Compound  System  Theory  Remark  ⁶⁷Zn NMR quadrupolar coupling parameter C_Q [MHz]
InGaZnO4 in the amorphous phase  Zn atom (bonded to 5 O; 3.98 Å from the defect) at interstitial H (charge -1; as a hydroxyl; nearest metals In at 2.5 Å, Ga at 2.6 Å, Ga at 2.7 Å, In at 2.8 Å and Ga at 2.9 Å)  LAK on r2SCAN geometries  such values missed their lab check; a learned potential made the glass; metals trap two of the electrons, and in HSE06 such forms are almost never as stable as charge +1; the sign means little, as η is near 1  40.8